Computed values

At the LDA against the same mixture level, CsBaInTe3 (Cmcm) (compare: mixture) shows a LDA decomposition energy (compound minus competing-phase mixture) of 50 meV atom⁻¹. At the LDA against the same mixture level, NbPS (Immm) (compare: mixture) shows a LDA decomposition energy (compound minus competing-phase mixture) of 32 meV atom⁻¹.